We ran SevenNet-l3i5+D3(BJ) (machine-learned potential) on Al3LuO6 (R-3) and found that its E_f is -3.17 eV per atom.

When Zr9CoNi6Tl14 (Fm-3m) is calculated with DFT-PBE, the E_f is -0.07 eV per atom.